[r²SCAN] Ti3W4C7 [P63/mmc], dilute Cu solute: solution energy of Cu relative to its pure element = 4.05 eV, dissolution energy of copper at saturation = 4.05 eV, volume change per Cu solute atom = 0.0 Å3, heat of solution at saturation minus that from the element = 0.00 eV
[r²SCAN] MoRe2C [P3m1], single copper impurity atom: solution energy of Cu relative to its pure element = 0.83 eV, dissolution energy of copper at saturation = 0.83 eV, volume change per Cu solute atom = -2.4 Å3, heat of solution at saturation minus that from the element = 0.00 eV
[r²SCAN] Zr9C2N4 [P-3c1], single copper impurity atom: solution energy of Cu relative to its pure element = 0.82 eV, dissolution energy of copper at saturation = 1.23 eV, volume change per Cu solute atom = 11.9 Å3, heat of solution at saturation minus that from the element = 0.41 eV
[r²SCAN] TaNbC [P3m1], dilute Cu solute: solution energy of Cu relative to its pure element = 2.76 eV, dissolution energy of copper at saturation = 2.76 eV, volume change per Cu solute atom = -3.1 Å3, heat of solution at saturation minus that from the element = 0.00 eV
[r²SCAN] Ti4N3 [I4/mmm], dilute Cu solute: solution energy of Cu relative to its pure element = 2.70 eV, dissolution energy of copper at saturation = 2.72 eV, volume change per Cu solute atom = 11.7 Å3, heat of solution at saturation minus that from the element = 0.02 eV
[r²SCAN] FeCo3 [Fm-3m], dilute Cu solute: solution energy of Cu relative to its pure element = 0.22 eV, dissolution energy of copper at saturation = 0.22 eV, volume change per Cu solute atom = -0.2 Å3, heat of solution at saturation minus that from the element = 0.00 eV
[r²SCAN] TiTa3N4 [P-6m2], single copper impurity atom: solution energy of Cu relative to its pure element = 1.63 eV, dissolution energy of copper at saturation = 1.63 eV, volume change per Cu solute atom = 0.8 Å3, heat of solution at saturation minus that from the element = 0.00 eV
[r²SCAN] TiW3 [Cmcm], single copper impurity atom: solution energy of Cu relative to its pure element = 0.59 eV, dissolution energy of copper at saturation = 0.94 eV, volume change per Cu solute atom = -2.5 Å3, heat of solution at saturation minus that from the element = 0.35 eV
[r²SCAN] TcCoB [Pnma], single copper impurity atom: solution energy of Cu relative to its pure element = 0.84 eV, dissolution energy of copper at saturation = 0.84 eV, volume change per Cu solute atom = 1.4 Å3, heat of solution at saturation minus that from the element = 0.00 eV
[r²SCAN] Zr7Mo5C12 [P-62m], single copper impurity atom: solution energy of Cu relative to its pure element = 2.43 eV, dissolution energy of copper at saturation = 2.43 eV, volume change per Cu solute atom = 9.7 Å3, heat of solution at saturation minus that from the element = 0.00 eV
[r²SCAN] ZrNbC2 [Fd-3m], single copper impurity atom: solution energy of Cu relative to its pure element = 2.72 eV, dissolution energy of copper at saturation = 2.72 eV, volume change per Cu solute atom = 9.2 Å3, heat of solution at saturation minus that from the element = 0.00 eV
[r²SCAN] WFe3B4 [Pm], single copper impurity atom: solution energy of Cu relative to its pure element = 0.90 eV, dissolution energy of copper at saturation = 0.90 eV, volume change per Cu solute atom = 0.8 Å3, heat of solution at saturation minus that from the element = 0.00 eV
[r²SCAN] TaMoB2 [Amm2], single copper impurity atom: solution energy of Cu relative to its pure element = 1.32 eV, dissolution energy of copper at saturation = 1.32 eV, volume change per Cu solute atom = 7.2 Å3, heat of solution at saturation minus that from the element = 0.00 eV
[r²SCAN] InHf4N3 [P6_3/mmc], single copper impurity atom: solution energy of Cu relative to its pure element = 0.53 eV, dissolution energy of copper at saturation = 0.71 eV, volume change per Cu solute atom = -4.5 Å3, heat of solution at saturation minus that from the element = 0.18 eV
[r²SCAN] LuCo4B4 [P42/nmc], dilute Cu solute: solution energy of Cu relative to its pure element = 1.03 eV, dissolution energy of copper at saturation = 1.03 eV, volume change per Cu solute atom = 1.6 Å3, heat of solution at saturation minus that from the element = 0.00 eV
[r²SCAN] TaWCN [Pmm2], single copper impurity atom: solution energy of Cu relative to its pure element = 2.98 eV, dissolution energy of copper at saturation = 2.98 eV, volume change per Cu solute atom = -1.8 Å3, heat of solution at saturation minus that from the element = 0.00 eV